Bi3Al3CdZn2Te3 [Cm] by rev-vdW-DF2 (remark: doubtful: it includes the strain energy of another functional's geometry) -> formation energy referenced to the R3m phases of CdAlBiTe and ZnAlBiTe -1.378 meV/atom